Simulation summary

[optB88-vdW//r2SCAN+rVV10] a-HfO₂ (6.7 OH/nm²), reaction [C4H9S]* + GaMe3 → Me* + [C4H9S]GaMe2 (GaMe3 = trimethylgallium) at a full inhibitor layer of butanethiol (bound by BuSH + OH* → C4H9S* + H2O; 3.3 per nm²), A = 1.19 nm² per cell (remark: not checked against measurements; from a constrained structure, not a true saddle; one patch of a glass that a learned potential made; the products lie above the transition state): transition-state energy relative to the separated reactants = 0.16 eV